## a-InGaZnO4 (low density, 5.53 g/cc), Ga atom (bonded to 4 O; 3.37 Å from the defect) at an O vacancy holding one H (charge -1; as H on metal; the missing O was bonded to 1 In and 2 Zn; nearest metals Zn at 1.2 Å, In at 1.9 Å, Zn at 2.1 Å, Ga at 3.1 Å and Zn at 3.7 Å)
DFT (r2SCAN) results
remark: not checked against measurements; a learned potential made the glass; metals trap two of the electrons, and in HSE06 such forms are almost never as stable as charge +1; includes a lasting rearrangement of the glass; without the cell's charged background, about 0.2 eV higher per unit of positive charge; with the core hole its sign may differ
initial-state Ga 1s core-level shift (CLS) from the mean Ga binding energy in the defect-free film: -0.18 eV
Ga 1s BE shift (initial state only, same atom, defective minus pristine): -0.04 eV